Computed values

crystal; system; method; remark; root-mean-square width of the entire electron spin resonance spectrum arising from indium, gallium and hydrogen hyperfine interactions [mT]; standard deviation of the complete electron paramagnetic resonance line shape from hyperfine coupling to all indium, gallium and hydrogen nuclei but the single largest contributor [mT]; participation ratio P of the spin distribution (~170-atom cell, whole cell = 1)
amorphous InGaZnO₄ quenched at 270 K/ps; "O vacancy with one H 3.7 Å away (charge 0; as H on metal; the missing O was bonded to 2 In and 1 Ga; the metals nearest to the vacant site are In at 2.0 Å, Zn at 2.2 Å, Zn at 2.6 Å, Zn at 2.7 Å and Ga at 2.9 Å)"; HSE06 on r²SCAN geometries; "not checked against measurements; a learned potential made the glass; it may ionize in a larger cell"; 649.8; 12.4; 0.025